According to r2SCAN, ZrGeSb (P4/nmm) (+2% uniaxial strain along [001], other dimensions held) has a mean distance to the nearest neighbour of 2.867 Å, a shortest distance from Ge to its first shell of neighbours of 2.704 Å and a longest distance from Ge to its first shell of neighbours of 2.919 Å.
According to r2SCAN, W5Au (Cmmm, orthorhombic) (on the lattice of Ta5Au) has a mean distance to the nearest neighbour of 2.804 Å and a mean distance from the W site to its first shell of neighbours of 3.008 Å.
At the r2SCAN level, AgCoPd2As2 (P-4m2) (on the lattice of RhCoPd2As2) shows a mean distance to the nearest neighbour of 2.444 Å and a mean distance from the Ag site to its 12 nearest neighbours of 2.667 Å.
According to r2SCAN, RhPtNiAl3 (P3m1, trigonal) (-4.5% biaxial strain in the (0001) plane, other dimensions held) has a mean distance to the nearest neighbour of 2.460 Å, a shortest distance from Rh to its first shell of neighbours of 2.460 Å and a longest distance from Rh to its first shell of neighbours of 2.900 Å.
At the r2SCAN level, MoP2 (molybdenum diphosphide) (C2/m, monoclinic) (on the lattice of NbP2) shows a mean distance to the nearest neighbour of 2.467 Å and a mean distance from the Mo site to its 8 nearest neighbours of 2.594 Å.
At the r2SCAN level, OsGa2 (I4/mmm) (on the lattice of OsAl2) shows a mean distance to the nearest neighbour of 2.616 Å and a mean distance from the Ga site to its 14 nearest neighbours of 2.799 Å.
At the r2SCAN level, CuCd2GaSe4 (I-42m, tetragonal) (on the lattice of CuHg2GaSe4) shows a mean distance to the nearest neighbour of 2.499 Å and a mean distance from the Cd site to its 4 nearest neighbours of 2.654 Å.
According to r2SCAN, Ni2In2Sb (P-3m1, trigonal) (on the lattice of Au2In2Sb) has a mean distance to the nearest neighbour of 2.525 Å and a mean distance from the Ni site to its 7 nearest neighbours of 2.578 Å.
According to r2SCAN, TiNiGa (P-62m) (+1% biaxial strain in the (10-10) plane, other dimensions held) has a mean distance to the nearest neighbour of 2.497 Å, a shortest distance from Ga to its first shell of neighbours of 2.421 Å and a longest distance from Ga to its first shell of neighbours of 2.499 Å.
At the r2SCAN level, ordered Ta0.5Nb0.5Mn (P4/mmm, tetragonal) (on the lattice of HfNbMn2) shows a mean distance to the nearest neighbour of 2.683 Å and a mean distance from the Ta site to its 8 nearest neighbours of 2.681 Å.
At the HSE06 level, Sr2ScNbO6 (Fm-3m) (on the lattice of Ba2ScNbO6) shows a mean distance to the nearest neighbour of 2.186 Å and a mean distance from the Sr site to its 12 nearest neighbours of 2.906 Å.
According to r2SCAN, Zr2GaSb3 (P-4m2) (+2.4% shear strain between [100] and [001]) has a mean distance to the nearest neighbour of 2.911 Å, a shortest distance from Sb to its first shell of neighbours of 2.778 Å and a longest distance from Sb to its first shell of neighbours of 3.506 Å.
At the r2SCAN level, Zn7S2Se2Te3 (C2/m, monoclinic) (on the lattice of Sn7S2Se2Te3) shows a mean distance to the nearest neighbour of 2.425 Å and a mean distance from the Zn site to its 6 nearest neighbours of 2.980 Å.
At the r2SCAN level, Zr3Ag2AuAl3 (P-62m, hexagonal) (on the lattice of Zr3Rh2AuAl3) shows a mean distance to the nearest neighbour of 2.701 Å and a mean distance from the Ag site to its 9 nearest neighbours of 2.791 Å.
At the r2SCAN level, SrNb2Cu2 (I4/mmm) (remark: doubtful) shows a mean distance to the nearest neighbour of 2.790 Å.
According to HSE06, CsY2TlS4 (P-6m2, hexagonal) (on the lattice of CsY2TlSe4) has a mean distance to the nearest neighbour of 3.005 Å and a mean distance from the S site to its 3 nearest neighbours of 2.828 Å.
According to r2SCAN, Ag2InSnSb2 (R3m, rhombohedral) (-2.25% uniaxial strain along [0001], other dimensions held) has a mean distance to the nearest neighbour of 2.814 Å, a shortest distance from Ag to its first shell of neighbours of 2.799 Å and a longest distance from Ag to its first shell of neighbours of 2.984 Å.
According to r2SCAN, SiO2 (I41/amd) (on the lattice of GeO2) has a mean distance to the nearest neighbour of 1.807 Å and a mean distance from the Si site to its 6 nearest neighbours of 1.876 Å.
At the r2SCAN level, HfTi3P4 (Pm-3m) (on the lattice of HfZr3P4) shows a mean distance to the nearest neighbour of 2.637 Å and a mean distance from the Ti site to its 6 nearest neighbours of 2.637 Å.
At the r2SCAN level, AuZnAl4 (I41/amd, tetragonal) (on the lattice of NiZnAl4) shows a mean distance to the nearest neighbour of 2.482 Å and a mean distance from the Au site to its 8 nearest neighbours of 2.524 Å.
According to r2SCAN, Mg2CdO3 (P-6m2, hexagonal) (on the lattice of Mg2ZnO3) has a mean distance to the nearest neighbour of 1.988 Å and a mean distance from the Cd site to its 5 nearest neighbours of 2.088 Å.
According to r2SCAN, CaNiSiGe2 (I4mm, tetragonal) (on the lattice of CaPtSiGe2) has a mean distance to the nearest neighbour of 2.530 Å and a mean distance from the Ni site to its 5 nearest neighbours of 2.407 Å.
According to r2SCAN, γ-In2S3 (P-3m1) (on the lattice of Y2S3) has a mean distance to the nearest neighbour of 2.708 Å and a mean distance from the In site to its 7 nearest neighbours of 2.856 Å.
At the r2SCAN level, TaNb (Cmme) (on the lattice of TaW) shows a mean distance to the nearest neighbour of 2.778 Å and a mean distance from the Nb site to its 14 nearest neighbours of 2.981 Å.